Calculated properties

Crystal	Space group	Theory	V/N [Å^3/atom]
InPt₂Co₁₅Ag₁₅SbO₃₈	P3	r²SCAN+U+rVV10	11.2